DFT results

formula	case	functional	result
m-HfO2	La_Hf–F_O complex, charge +1, spin 1/2, on the O site with 3 Hf at a mean 2.08 Å, about C1 symmetry, nucleus: La with 6 O at 2.28 to 2.43 Å and 1 F at 2.32 Å, part of the defect, 2.35 Å from the atom with the most spin	HSE06 hybrid DFT	net spin on the atom (in its Voronoi cell) 0.024 electrons; net s spin on the atom (in its PAW sphere) 0.003 electrons; net p spin on the atom (in its PAW sphere) 0.016 electrons; net d spin on the atom (in its PAW sphere) 0.004 electrons; net f spin on the atom (in its PAW sphere) 0.003 electrons
3C-SiC	N_C–C_Si complex, 3C polytype, charge 0, spin 1/2, about C3v symmetry, nucleus: Si with 4 C at 1.87 to 1.94 Å, 3.05 Å from the atom with the most spin, mean of 6 alike	DD-PBE0 on HSE06 geometries	net spin on the atom (in its Voronoi cell) 0.019 electrons